PBEsol on HSE06 geometries run on m-HfO2, N_O-Mg_Hf, charge +2, spin 1/2, on the O site with 3 Hf at a mean 2.08 Å, about C1 symmetry, nucleus: Hf with 7 O at 2.04 to 2.25 Å, 3.06 Å from the atom with the most spin (remark: the isotropic part lacks core polarization) finished: ¹⁷⁷Hf Fermi contact hyperfine interaction = 28.1 MHz, ¹⁷⁷Hf dipolar HFC A_dip (A∥ = A_iso + 2A_dip) = 3.57 MHz